## amorphous phase of MgSiO3, reaction Si-O + NH3 → Si-NH2 + H-O of one molecule with one Si-O bond, at the bond with the lowest-energy activated complex found
rev-vdW-DF2 on r2SCAN+rVV10 geometries results
remark: barely checked against measurements; a learned potential made the glass; probably about 0.2 eV too low, to judge by coupled cluster on molecules; the search is unsure in glasses with a metal; the attacked bond doesn't fully break; a higher saddle may lie on the way; includes the molecule's move from another atom, where it may react more easily
ETS − E(lowest state of the molecule beside the bond): 1.54 eV

## adsorbate-free Si(001)-(2×1), reaction BH3(g) → BH2* + H* (dissociative adsorption) at neighbouring atoms of two dimers in one row (bare Si and bare Si), 2.36 nm² slab cell
RPBE//r2SCAN+rVV10 results
remark: r2SCAN+rVV10 missed its lab check on barriers; a higher saddle may lie on the way; the path was followed in a higher electronic state; the saddle covers only a later part of the step
barrier height referenced to the adsorbed state: 0.72 eV
apparent barrier referenced to separated reactants: -0.92 eV
reverse activation barrier Ea(rev): 0.37 eV

## methylated amorphous SiO2 with 2.8 Si-CH3/nm² and 1.4 OH/nm² (model of SiOCH), reaction PH2(tBu) → C4H10P* + H* (by P-H scission, with the H going to the surface's O, opening one of the surface's Si-O bonds; PH2(tBu) = (tert-butyl)phosphine), lateral cell area: 1.45 nm²
optB88-vdW//r2SCAN+rVV10 results
remark: r2SCAN+rVV10 missed its lab check on barriers; one patch of a glass that a learned potential made; the slab may have a lower form
surface reaction barrier starting from the adsorbed state: 3.01 eV
transition-state energy referenced to the reactants at infinite separation: 2.19 eV

## Si0.5Ge0.5(100) 2×1 with a single H bonded to each dimer atom, etch step (*Ge)2SiF2 + HF(g) → (*Ge)SiF3 + *GeH (HF breaking the Si-Ge back bond; once the site has reacted with 1 HF), one Si at the site coordinated before the step to F at 1.60 and 1.60 Å and Ge at 2.37 and 2.37 Å, 1.22 nm² simulation cell
r2SCAN+rVV10 results
remark: this method missed its lab check on barriers; a lower path may exist; one random arrangement of the alloy
E(TS) − E(adsorbed state): 1.37 eV
energy of the TS referenced to the separated reactants: 1.07 eV
barrier height for the reverse reaction: 2.23 eV

## Cl-covered Ge(001)-2×1, reaction P(SiH3)3(g) + Cl* → P(SiH3)2* + SiH3Cl(g) (exchange with a surface group; the two bonds swap partners) at a surface Ge atom, 2.56 nm² cell
HSE06-D3(BJ)//r2SCAN+rVV10 results
remark: not checked against measurements
barrier height referenced to the adsorbed state: 0.52 eV
apparent barrier referenced to separated reactants: 0.01 eV
backward barrier from the adsorbed products: 0.71 eV
ΔE‡_overall, largest rise from any state to a subsequent one, desorption step included: 0.52 eV

## Si0.25Ge0.75 (001) 2x1, clean, fully strained to Si, in-plane strain −3.0%, reaction PH3(g) → PH2* + H* (dissociative adsorption) at the two atoms of one dimer (bare Si and bare Si), 2.36 nm² slab cell
HSE06-D3(BJ)//r2SCAN+rVV10 results
remark: r2SCAN+rVV10 missed its lab check on barriers; one random arrangement of the alloy
barrier height referenced to the adsorbed state: 0.81 eV
apparent barrier referenced to separated reactants: -0.53 eV
reverse activation barrier Ea(rev): 1.81 eV

## pristine TiN(100), reaction [C4H9O3P]H* + Mo(NtBu)2(NMe2)2 → [C4H9O3P]Mo(NtBu)2(NMe2)* + HNMe2 (Mo(NtBu)2(NMe2)2 = bis(tert-butylimido)bis(dimethylamido)molybdenum) at a full inhibitor layer of butylphosphonic acid (bound by BuPO3H2 → PC4H10O3* + ½ H2; 5.6 per nm²), lateral cell area: 1.78 nm²
r2SCAN+rVV10 results
remark: not checked against measurements; from a constrained structure, not a true saddle; its electronic state is in doubt
surface reaction barrier starting from the adsorbed state: 9.17 eV

## hydroxylated m-ZrO2(-111) slab carrying 4.5 bridging OH per nm², reaction EtOH → OEt* + H* (by O-H scission; EtOH = ethanol), lateral cell area: 1.33 nm²
HSE06-D3(BJ)//r2SCAN+rVV10 results
remark: r2SCAN+rVV10 missed its lab check on barriers; a lower path may exist; includes a rearrangement of the surface
surface reaction barrier starting from the adsorbed state: 0.47 eV